First-principles data

Task: estimate the HSE result for a neutral vacancy on the C sublattice (site 2 of 2) in Zr8Ge2C3N3 in P-3m1, no. 164 (48 atoms per supercell, pure elements as reference) (remark: doubtful: it includes the strain energy of another functional's geometry).
Answer: defect formation energy 2.47 eV

Q: What does r²SCAN give for a neutral vacancy on the Pd sublattice (site 5 of 5) in ScNbPd14 in P4/mmm, no. 123 (cell size N_atoms = 32)?
A: The density of states within about 0.4 eV of the Fermi level is 0.872 states/eV per atom.

Task: estimate the r²SCAN result for Li3Ag2Cu in Amm2 (remark: doubtful: the cell and its end members may not have kept one structure).
Answer: energy of mixing from Ag5Cu and Li5Cu in the Amm2 structure -122.6 meV/atom

Task: estimate the r²SCAN result for a neutral vacancy on the Sb sublattice (site 5 of 8) in In2GaAlSb4 in Pm, no. 6 (32 atoms per supercell, pure elements as reference).
Answer: defect formation energy 2.32 eV

Task: estimate the GGA-PBEsol result for a neutral Pt-on-Mg antisite (4-fold site) in Mg6RhPt in C2/m (32-atom cell).
Answer: density of states within about 0.4 eV of the Fermi level 0.351 states/eV per atom

Task: estimate the r²SCAN result for FeCoPd2 in I4/mmm, no. 139.
Answer: lattice constant a 3.792 Å and lattice constant c 7.471 Å

Q: What does HSE give for a LaIrSn(10-10) slab in P-62m, no. 189 (6.4 Å thick film) (remark: doubtful: it includes the strain energy of another functional's geometry)?
A: The surface energy is 1.12 J/m2.

Q: What does GGA-PBEsol give for SrPdIn in Pnma, no. 62?
A: The volume is 24.1 Å³/atom.

Task: estimate the GGA-PBEsol result for Zr2PtGa2 in P4/mbm, no. 127.
Answer: elastic constant C33 226.7 GPa, elastic constant C44 109.8 GPa, Poisson's ratio (Hill average) 0.280, longitudinal speed of sound in a polycrystal 5.139 km/s, transverse speed of sound in a polycrystal 2.841 km/s and elastic Debye temperature 363.3 K

Q: What does r²SCAN give for a Co substitutional on Ir in Ca5Ir3O12 in P-62m, no. 189 (1 of 6 replaced) (remark: doubtful: the cells may be in different spin or electronic states, so their differences needn't come from the stated change)?
A: The substitution energy is -1.31 eV.

Task: estimate the Stillinger-Weber (force field) result for Cd2Zn6SeS5Te2 in Cm, no. 8.
Answer: bulk modulus 77 GPa

Q: What does GGA-PBEsol give for a neutral Rb vacancy in Rb2OsO2F4 in C2/m (36-atom cell, from the pure elements)?
A: The defect formation energy is 3.97 eV.

Task: estimate the SevenNet-0 (machine-learned potential) result for a neutral Zr vacancy in ZrTi2NiSi4 in Pm (32-atom cell, from the pure elements).
Answer: defect formation energy 2.94 eV

Q: What does GGA-PBEsol give for W5Ir4Ni in P4/mmm, no. 123?
A: The density of states within about 0.2 eV of the Fermi level is 0.556 states/eV per atom, the shear modulus (Hill average) is 186.2 GPa, the Young's modulus (Hill average) is 473.6 GPa, the elastic constant C11 is 697.1 GPa, the elastic constant C12 is 105.8 GPa and the elastic constant C13 is 240.2 GPa.

Q: What does HSE give for NbSeO5 in P1, no. 1?
A: The calculated widest gap near the Fermi level is 4.195 eV and the calculated gap between filled and empty levels is 4.195 eV.

Q: What does MS1 give for K2B2S7 in P-1, no. 2?
A: The calculated widest gap near the Fermi level is 3.325 eV and the calculated gap between filled and empty levels is 3.325 eV.

Task: estimate the GGA-PBEsol result for a (0001) film of MgGa2 (about 10 Å thick, with In for the outermost Ga).
Answer: calculated band gap 0.00 eV

Q: What does vdW-DF-cx give for Ti4Ag3 in I4/mmm, no. 139?
A: The density of states within about 0.4 eV of the Fermi level is 0.672 states/eV per atom.

Task: estimate the GGA-PBEsol result for a Mg3La3Pt2Pd(10-10) slab in P-62m, no. 189 (13.2 Å thick film).
Answer: surface energy 1.11 J/m2

Task: estimate the r²SCAN-L result for Hf12IrPt3 in Fm-3, no. 202.
Answer: density of states within about 0.4 eV of the Fermi level 1.068 states/eV per atom

Task: estimate the PET-OMat-S (machine-learned potential) result for Zr2WCr3 in R-3m, no. 166.
Answer: shear modulus (Hill average) 60.47 GPa, Young's modulus (Hill average) 162.4 GPa, elastic constant C11 249.4 GPa, elastic constant C12 127.1 GPa, elastic constant C13 130.5 GPa and elastic constant C33 277.6 GPa

Q: What does HISS give for the (11-20) surface of Rb2AgRhCl6 in P-3m1 (10.4 Å film)?
A: The electron affinity is 3.89 eV.

Q: What does r²SCAN give for a N substitutional on O (2-fold site) in WInO4 in P2_1/c, no. 14 (1 of 16 replaced)?
A: The substitution energy is 2.40 eV.

Q: What does HSE give for a Ge substitutional on P (site 2 of 6) in WMo3P6As2 in Cm, no. 8 (1 of 18 replaced)?
A: The density of states within about 0.4 eV of the Fermi level is 0.156 states/eV per atom.